First-principles data

crystal	space group	system	theory	result
Co3Ni2Pt3Cu	C2, monoclinic	-	r2SCAN meta-GGA	mass density 13.86 g cm⁻³; E_compound − E_competing phases 58 meV per atom; cohesive energy per atom 5.01 eV per atom; density of states at the Fermi level 0.64 per eV per atom
Cr3CN2	P4/mmm, tetragonal	-	r2SCAN meta-GGA	G 133 GPa; E-modulus 326 GPa
ScMgSb	P4/nmm	-	r2SCAN+rVV10	formation energy per atom -0.65 eV per atom
Nb2Mn3Ni	P63/mmc, hexagonal	-	r2SCAN meta-GGA	net magnetic moment μ 0.00 μB/atom
TiFe3Co8Al4	Pm-3m	-	DFT (PBEsol)	phonon-limited electrical resistivity at 300 K in the lowest-resistivity direction 15.54 micro-ohm cm
Pd6PH3	P4mm, tetragonal	-	r2SCAN meta-GGA	mass density 9.89 g cm⁻³; E_compound − E_competing phases 36 meV per atom; cohesive energy per atom 3.73 eV per atom; density of states at the Fermi level 0.24 per eV per atom
Sc2WOs3	P63/mmc	(10-12) surface	DFT-LDA	γ_surf 2.75 J/m^2
Al2Sn2O7	Fd-3m, cubic	-	r2SCAN meta-GGA	compression modulus 227 GPa